| Formula | System | Theory | Remark | Result |
|---|---|---|---|---|
| atomic Cl adsorbed on β-Si3N4(0001) with 6.0 OH and 6.0 NH per nm² | coverage 0.67 per nm² | RPBE-D3//r2SCAN+rVV10 | not checked against measurements; a self-trapped state could be lower; the gap nearly closes, so it's sensitive to the cell and method; the surface is metastable, as it has a lower form | ΔE_ads (negative means binding) -1.15 eV; E_ads (vs. ½ Cl2) 0.14 eV |
| surface reaction CNH_ads → CN_ads + H_ads on single-crystal Ru(10-11) | - | r2SCAN+rVV10//rev-vdW-DF2 | the same calculation in rev-vdW-DF2 missed its lab check | Ea from the adsorbed reactant 0.75 eV |
| bond cleavage in gaseous BiBr2⁻ yielding BiBr⁻ and a neutral Br atom | - | ωB97M-V//ωB97X-D3(BJ) | not checked against measurements | dissociation energy D_0 2.89 eV |
| substitutional copper on an tantalum site in a-Ta4N | avg. over sites | r2SCAN meta-GGA | not checked against measurements; a learned potential made the glass; some hops differ from the host atom's; sites were chosen for an easy hop of the host's atom | dopant–vacancy pair binding energy, adjacent Ta vacancy, positive if attractive -0.08 eV; excess activation energy of vacancy-mediated hopping over Ta's own (hop barrier difference less vacancy binding) -0.14 eV |